Within HSE06, Y$_{5}$Mo$_{2}$O$_{12}$ [C2/m] (+3% uniaxial strain along [100], other dimensions held) is found to have a calculated band-gap energy of 1.3 eV.
Ti$_{3}$MoPd$_{2}$ [P-3m1] (at 8 GPa) was studied in PBEsol, where its calculated band-gap energy equals 0.0 eV.